Computed values

We ran GGA-PBE on delta-tungsten mononitride [P$\bar{6}$m2] (-1.6% uniaxial strain along [1-100]) and found that its lowest zone-centre optic mode frequency (negative when imaginary) is 448.4 cm^-1.
When NaLuO2 [I41/amd] is calculated with GGA-PBE, the lowest zone-centre optic mode frequency (negative when imaginary) is 82.08 cm^-1.